Compound; System; Functional; Remark; Result
O-vacancy defect in low-density a-InGaZnO₄ (4.75 g cm⁻³); sample #3, 168 atoms; DD-PBE0 + transition-state theory with r²SCAN prefactors; "a learned potential made the glass; not checked against measurements"; "E_a from an Arrhenius fit of the defect diffusivity over 100–400 °C, charge state +2 1.70 eV; log10 of the pre-exponential factor of the diffusion coefficient in cm²/s, q = +2, from 100 to 400 °C -0.1"
oxygen vacancy in amorphous indium–zinc oxide (In:Zn atomic ratio 1:5); sample #2, 150 atoms; HISS + transition-state theory with r²SCAN prefactors; "a learned potential made the glass; not checked against measurements; a lower path may be missing"; "E_a from an Arrhenius fit of the defect diffusivity over 100–400 °C, charge state +2 1.91 eV; log10 of the pre-exponential factor of the diffusion coefficient in cm²/s, q = +2, from 100 to 400 °C -0.5"
H_i in a-Ga-Zn-O (Ga:Zn = 1:2); sample #7, 156 atoms; HSE06 (relaxed in HSE06) + transition-state theory with r²SCAN prefactors; "a learned potential made the glass; the activation energy is too high, to judge by measurements"; "E_a from an Arrhenius fit of the defect diffusivity over 100–400 °C, charge state +1 1.45 eV; log10 of the pre-exponential factor of the diffusion coefficient in cm²/s, q = +1, from 100 to 400 °C -1.1"
an O vacancy in amorphous Ga-Zn oxide (Ga:Zn = 1:1); 162-atom sample no. 6; DD-PBE0 + transition-state theory with r²SCAN prefactors; "a learned potential made the glass; not checked against measurements"; "E_a from an Arrhenius fit of the defect diffusivity over 100–400 °C, charge state +2 1.59 eV; log10 of the pre-exponential factor of the diffusion coefficient in cm²/s, q = +2, from 100 to 400 °C -2.5"
oxygen vacancy in amorphous indium–gallium–zinc oxide (In:Ga:Zn atomic ratio 5:1:6); sample #6, 162 atoms; HSE06 + transition-state theory with r²SCAN prefactors; "a learned potential made the glass; not checked against measurements"; "E_a from an Arrhenius fit of the defect diffusivity over 100–400 °C, charge state +2 0.85 eV; log10 of the pre-exponential factor of the diffusion coefficient in cm²/s, q = +2, from 100 to 400 °C -1.8"
interstitial H in amorphous In-Ga-Zn oxide (In:Ga:Zn = 2:1:1); 171-atom sample no. 4; r²SCAN + transition-state theory; "a learned potential made the glass; the activation energy is too high, to judge by measurements"; "E_a from an Arrhenius fit of the defect diffusivity over 100–400 °C, charge state +1 1.03 eV; log10 of the pre-exponential factor of the diffusion coefficient in cm²/s, q = +1, from 100 to 400 °C -2.6"
oxygen vacancy in amorphous indium–gallium–zinc oxide (In:Ga:Zn atomic ratio 1:1:2); sample #2, 162 atoms; r²SCAN + transition-state theory; "a learned potential made the glass; not checked against measurements"; "E_a from an Arrhenius fit of the defect diffusivity over 100–400 °C, charge state +2 1.33 eV; log10 of the pre-exponential factor of the diffusion coefficient in cm²/s, q = +2, from 100 to 400 °C -1.1"
oxygen vacancy in amorphous indium–gallium–zinc oxide (In:Ga:Zn atomic ratio 4:2:3); sample #2, 168 atoms; r²SCAN + transition-state theory; "a learned potential made the glass; not checked against measurements"; "E_a from an Arrhenius fit of the defect diffusivity over 100–400 °C, charge state +2 1.04 eV; log10 of the pre-exponential factor of the diffusion coefficient in cm²/s, q = +2, from 100 to 400 °C -1.1"
oxygen vacancy in amorphous indium–gallium oxide (In:Ga atomic ratio 1:1); sample mean; HSE06 + transition-state theory with r²SCAN prefactors; "a learned potential made the glass; not checked against measurements"; E_a from an Arrhenius fit of the defect diffusivity over 100–400 °C, charge state +2 1.39 eV
hydrogen interstitial (H_i) in a-In-Ga-Zn-O with In:Ga:Zn = 1:3:2; sample #1, 168 atoms; DD-PBE0 + transition-state theory with r²SCAN prefactors; "a learned potential made the glass; the activation energy is too high, to judge by measurements"; "E_a from an Arrhenius fit of the defect diffusivity over 100–400 °C, charge state +1 1.38 eV; log10 of the pre-exponential factor of the diffusion coefficient in cm²/s, q = +1, from 100 to 400 °C -1.1"
interstitial H in amorphous In-Ga-Zn oxide (In:Ga:Zn = 10:1:1); 177-atom sample no. 5; DD-PBE0 + transition-state theory with r²SCAN prefactors; "a learned potential made the glass; the activation energy is too high, to judge by measurements"; "E_a from an Arrhenius fit of the defect diffusivity over 100–400 °C, charge state +1 1.33 eV; log10 of the pre-exponential factor of the diffusion coefficient in cm²/s, q = +1, from 100 to 400 °C -1.2"
H_i in a-In-Ga-O (In:Ga = 2:1); sample #7, 180 atoms; HSE06 (relaxed in HSE06) + transition-state theory with r²SCAN prefactors; "a learned potential made the glass; the activation energy is too high, to judge by measurements"; "E_a from an Arrhenius fit of the defect diffusivity over 100–400 °C, charge state +1 1.39 eV; log10 of the pre-exponential factor of the diffusion coefficient in cm²/s, q = +1, from 100 to 400 °C -1.1"
an O vacancy in amorphous In-Ga-Zn oxide (In:Ga:Zn = 1:3:6); 154-atom sample no. 1; r²SCAN + transition-state theory; "a learned potential made the glass; not checked against measurements"; "E_a from an Arrhenius fit of the defect diffusivity over 100–400 °C, charge state +2 1.48 eV; log10 of the pre-exponential factor of the diffusion coefficient in cm²/s, q = +2, from 100 to 400 °C -0.6"
hydrogen interstitial (H_i) in a-In-Ga-Zn-O with In:Ga:Zn = 3:1:1; sample #5, 168 atoms; HSE06 + transition-state theory with r²SCAN prefactors; "a learned potential made the glass; the activation energy is too high, to judge by measurements"; "E_a from an Arrhenius fit of the defect diffusivity over 100–400 °C, charge state +1 1.30 eV; log10 of the pre-exponential factor of the diffusion coefficient in cm²/s, q = +1, from 100 to 400 °C -0.6"
oxygen vacancy in amorphous indium–gallium–zinc oxide (In:Ga:Zn atomic ratio 4:1:1); sample #2, 174 atoms; HSE06 + transition-state theory with r²SCAN prefactors; "a learned potential made the glass; not checked against measurements; the highest saddle's energy is only estimated; corrected for the glass's own relaxation"; "E_a from an Arrhenius fit of the defect diffusivity over 100–400 °C, charge state +2 1.48 eV; log10 of the pre-exponential factor of the diffusion coefficient in cm²/s, q = +2, from 100 to 400 °C -1.6"
oxygen vacancy in amorphous indium–gallium oxide (In:Ga atomic ratio 3:1); sample #2, 180 atoms; HSE06 (relaxed in HSE06) + transition-state theory with r²SCAN prefactors; "a learned potential made the glass; not checked against measurements"; "E_a from an Arrhenius fit of the defect diffusivity over 100–400 °C, charge state +2 1.71 eV; log10 of the pre-exponential factor of the diffusion coefficient in cm²/s, q = +2, from 100 to 400 °C -0.6"
interstitial H in amorphous In-Zn oxide (In:Zn = 1:2); mean over samples; DD-PBE0 + transition-state theory with r²SCAN prefactors; "a learned potential made the glass; the activation energy is too high, to judge by measurements"; E_a from an Arrhenius fit of the defect diffusivity over 100–400 °C, charge state +1 1.26 eV
oxygen vacancy in amorphous indium–gallium–zinc oxide (In:Ga:Zn atomic ratio 3:1:2); sample mean; r²SCAN + transition-state theory; "a learned potential made the glass; not checked against measurements"; E_a from an Arrhenius fit of the defect diffusivity over 100–400 °C, charge state +2 1.39 eV